Formula & Symmetry & Functional & Result \\
\hline
Ca5Pb3 & P63/mcm & r2SCAN & resistivity times mean free path along worst axis 70.5 ×10⁻¹⁶ Ω m² \\
CuZnO5As & Pnnm, #58 & r2SCAN & bulk over shear modulus 2.20; longitudinal sound speed 5.19 km/s; transverse sound speed 2.76 km/s; mean sound speed 3.09 km/s; Debye temperature 388 K; minimum lattice thermal conductivity 1.1 W/(m K) \\
CeCr(PO4)2 & P-3 & r²SCAN+U & magnetisation 0.16 T \\
Ag2PbSnBr6 (silver lead tin bromide) & R-3, #148 & r²SCAN+rVV10 & energy above hull 43 meV/atom; cohesive energy 2.88 eV/atom; density 5.47 g/cm³; formation energy with spin-orbit coupling -0.663 eV/atom \\
CuGaF6 (copper gallium fluoride) & R-3, #148 & r2SCAN & shear modulus 49.8 GPa; Young's modulus 114 GPa; Poisson ratio 0.14; density 4.62 g/cm³; hydrostatic bulk modulus 46.9 GPa; universal anisotropy index 2.3 \\
C16H12BF4FeNO2 & P-1, #2 & r²SCAN+rVV10 & electron mass (at 8° from [1−10]) 18 m_e; electron mass (at 12° from the normal to the ab plane) 39 m_e \\
K2Ca2WO6 (potassium calcium tungsten oxide) & C2/m, #12 & r2SCAN & hole mass (along b) 2.7 m_e; hole mass (at 2° from a) 4.0 m_e; hole mass (at 2° from the normal to the ab plane) 12 m_e \\
YMo2Fe2 intermetallic & I4/mmm, #139 & r2SCAN & states at the Fermi level per eV per atom of its element (Y 4d) 0.52; states at the Fermi level per eV per atom of its element (Mo 4d) 0.76; states at the Fermi level per eV per atom of its element (Fe 3d) 0.60 \\
PtGaF6 & P-1 & r2SCAN & energy above hull 54 meV/atom; cohesive energy 3.80 eV/atom; density 6.38 g/cm³; formation energy with spin-orbit coupling -2.083 eV/atom \\
RaPdPoO6 & P312 & r2SCAN & volume 16.7 Å³ per atom \\
Co3Al2Si3 (cobalt aluminum silicide) & P-1, #2 & r2SCAN & states at the Fermi level per eV per atom of its element (Co 3d) 0.49; states at the Fermi level per eV per atom of its element (Al 3p) 0.10; states at the Fermi level per eV per atom of its element (Si 3p) 0.12 \\
FePt2 intermetallic & I4/mmm, #139 & r2SCAN & sizes of spin moments (with spin-orbit coupling, Fe) 3.33 μB; sizes of spin moments (with spin-orbit coupling, Pt) 0.32 μB; net spin moment (with spin-orbit coupling) 3.85 μB per formula unit \\